crystal	symmetry	theory	remark	enthalpy of mixing ΔH_mix from the I4/mmm end members AuSn4Sb5 and NiSn4Sb5 [meV atom⁻¹]
NiAuSn8Sb10	Cmmm, orthorhombic	DFT-PBEsol	doubtful: the cell and its end members may not have kept one structure	2.967